DFT results

According to mBEEF, SrCuH3 (space group Cmc21) (at 10 GPa) has a calculated bandgap of 1.9 eV.

At the r²SCANh level, rhombohedral sodium bismuth hafnium oxide NaBiHf2O6 (space group R3, #146) (+2% uniaxial strain along [11-20]) shows a calculated bandgap of 4.4 eV.